PBE0-D3(BJ) gives gaseous Ga(NH2)2(NMe2) a shortest Ga-N distance (centre to ligand) of 1.810 Å, a longest Ga-N distance (centre to ligand) of 1.818 Å, an intrinsic atomic orbital charge on the central Ga of 1.02 e and a Bader charge on the central Ga of 1.68 e. PBE0-D3(BJ) predicts that gaseous Ga(iPr-amd)3 (iPr-amd: N,N'-diisopropylacetamidinato) has a shortest Ga-N distance (centre to ligand) of 2.058 Å, a longest Ga-N distance (centre to ligand) of 2.103 Å, an intrinsic atomic orbital charge on the central Ga of 0.86 e and a Bader charge on the central Ga of 1.84 e. DFT-r2SCAN predicts that GaN (gallium nitride) (space group P63mc) (wurtzite structure, in shear on (0001) along [1-100], other stresses relaxed) has a shortest Ga-N distance (among the unstrained crystal's neighbours, at the highest stress) of 1.9 Å and a longest Ga-N distance (among the unstrained crystal's neighbours, at the highest stress) of 2.09 Å.